First-principles data

r2SCAN gives the (101) face of TaMo4Si (P4_2/mmc) a surface formation energy of 2.6 J m⁻².

r2SCAN predicts that the (10-10) face of Al35VN36 (P3m1) has a surface formation energy of 2.3 J m⁻².

r2SCAN gives the (111) face of monoclinic ZrO2 a surface formation energy of 1.4 J m⁻². Experimentally, ZrO2 (monoclinic, P21/c) has a mean surface energy of 2.9 J/m² (surface enthalpy, hydrated surface, averaged over facets, calorimetry on nanoparticles).

r2SCAN predicts that the (100) surface of Cr (Im-3m) has a surface formation energy of 2.4 J m⁻². As measured, Cr (bcc, Im-3m) has a mean surface energy of 2.2 J/m².

r²SCAN+D4 gives the (110) face of BiICl4 (C2/c) a surface formation energy of 0.1 J m⁻².

r2SCAN gives the (001) surface of Zr6C2N (C2/m) a surface formation energy of 1.7 J m⁻².

r2SCAN predicts that the (20-21) face of ScPb2 (P6_222) has a surface formation energy of 0.6 J m⁻².

r2SCAN predicts that the (0001) face of Li3Ag2Sc3In2O10 (P-3m1) has a surface formation energy of 0.8 J m⁻².

r2SCAN predicts that the (310) face of CaTaSbO6 (Pna2_1) has a surface formation energy of 1.2 J m⁻².

r²SCAN+rVV10 gives the (511) face of Mo4SiSe8 (F-43m) a surface formation energy of 0.7 J m⁻².

r2SCAN predicts that the (102) face of LaCeLuPN5 (Fmmm) has a surface formation energy of 1.7 J m⁻².

r2SCAN predicts that the (001) face of BaSrCaH4Cl2 (I4mm) has a surface formation energy of 0.2 J m⁻².

r2SCAN gives the (201) face of AgCu4ZnO8 (Cm) a surface formation energy of 0.9 J m⁻².

r2SCAN predicts that the (103) surface of La3Mo2N6 (I4/mmm) has a surface formation energy of 1.3 J m⁻².

r2SCAN predicts that the (0001) face of ZnMoN2 (R3m) (remark: may be polar) has a surface formation energy of 1.6 J m⁻².

r2SCAN predicts that the (01-12) face of Y5Hf3N8 (R-3m) has a surface formation energy of 1.4 J m⁻².